DFT results

Within DD-PBE0 on HSE06 geometries, F on O's site next to Ga on Zr's site in monoclinic ZrO2 (P21/c) (charge +1, spin 1/2, on the O site with 3 Zr at a mean 2.09 Å, about C1 symmetry, nucleus: Zr with 7 O at 2.04 to 2.33 Å, 2.33 Å from the atom with the most spin) (remark: a lower, rearranged state exists; the isotropic part is numerically unsure by about 3 MHz; the isotropic part lacks core polarization) is found to have an a_iso(⁹¹Zr) of 6.55 MHz. Within DD-PBE0 on HSE06 geometries, N on O's site next to W on Hf's site in HfZrO4 (Pc) (polar orthorhombic phase, Hf and Zr in alternate (001) planes, charge -1, spin 1, on the O site with 2 Hf and 2 Zr at a mean 2.19 Å, about C1 symmetry, nucleus: Zr with 6 O at 2.07 to 2.27 Å and 1 N at 2.09 Å, 3.4 Å from the atom with the most spin) (remark: hardly checked against measurements for such a metal; the isotropic part is numerically unsure by about 3 MHz; the isotropic part lacks core polarization) is found to have an a_iso(⁹¹Zr) of -4.83 MHz.